When a neutral vacant Te site (Va_Te) (next to 1 Be) in BeCd2HgTe4 (Pmm2, #25) (32 atoms per supercell) is calculated with DD-RSH-CAM, the computed largest eigenvalue gap in the neighborhood of the Fermi level is 1.610 eV and the computed energy gap between occupied and unoccupied states is 1.610 eV.
When a neutral Hf antisite on the Sn site (Hf_Sn) (site 1 of 2) in HfSn2GeO8 (Cm, #8) (36 atoms per supercell) is calculated with DFT (LDA), the computed largest eigenvalue gap in the neighborhood of the Fermi level is 2.646 eV and the computed energy gap between occupied and unoccupied states is 2.646 eV.